DFT results

[MACE-MPA-0 (machine-learned potential)] Co4PtSi10 [C2/m]: bulk modulus = 170 GPa
[SevenNet-l3i5 (machine-learned potential)] PtNi3Pb2Si2 [Pm]: bulk modulus = 85 GPa
[PBEsol] InGaAl2O6 [R3]: bulk modulus = 208 GPa
[MACE-MPA-0 (machine-learned potential)] BaAu4As2 [R-3m]: bulk modulus = 54 GPa
[PBEsol] rock-salt InAs [Fm-3m]: bulk modulus = 73 GPa [experiment: bulk modulus = 40.6 GPa (6-coordinate, high-pressure phase)]
[SevenNet-0 (machine-learned potential)] ZrWN [P3m1]: bulk modulus = 203 GPa
[MACE-MPA-0 (machine-learned potential)] HfW3S4O4 [Cmmm] (remark: doubtful: it relaxed to a cell whose proportions differ from the given one's by over 8%): bulk modulus = 98 GPa
[EAM (force field)] FePdNi2 [Pmm2]: bulk modulus = 148 GPa
[r²SCAN] YHf2Zr [Pmm2]: bulk modulus = 83 GPa
[PBEsol] ZrCuPb2 [P4/nmm]: bulk modulus = 90 GPa
[PET-OMat-S (machine-learned potential)] La2ZnSiO6 [P4/mmm]: bulk modulus = 169 GPa
[MACE-MPA-0 (machine-learned potential)] Hf2SiGeO8 [Pmmm]: bulk modulus = 206 GPa
[PET-OMat-S (machine-learned potential)] TaV2N3 [P-6m2]: bulk modulus = 338 GPa
[PBE] In4GaP5 [I-4m2]: bulk modulus = 62 GPa
[PBE] TiO2 [P42/mnm], on the lattice of SnO2: bulk modulus = 74 GPa [experiment: unstrained TiO2 (rutile, P42/mnm): bulk modulus = 215 GPa]
[r²SCAN] CsTlPtCl3Br3 [R3m]: bulk modulus = 13 GPa
[MACE-MPA-0+D3(BJ) (machine-learned potential)] Y2GeSiO7 [Cm]: bulk modulus = 128 GPa
[PBEsol] wurtzite GaSb [P63mc]: bulk modulus = 51 GPa [experiment: GaSb (F-43m): bulk modulus = 56.5 GPa]
[rev-vdW-DF2] CsCl-type SiRu [Pm-3m]: bulk modulus = 260 GPa
[RPBE] MgCd3 [P-6m2]: bulk modulus = 38 GPa [experiment: MgCd3 (P63/mmc): bulk modulus = 40.1 GPa (Voigt average from measured stiffnesses)]
[PBEsol] wurtzite MgO: bulk modulus = 114 GPa [experiment: MgO (halite, Fm-3m): bulk modulus = 162 GPa]
[GFN1-xTB (tight binding)] GaAl2P3 [I-4m2]: bulk modulus = 67 GPa
[MACE-MPA-0 (machine-learned potential)] Mg4ZnS5 [I4/m]: bulk modulus = 73 GPa
[r²SCAN] rock-salt TiN [Fm-3m]: bulk modulus = 295 GPa [experiment: bulk modulus = 318 GPa (rock-salt)]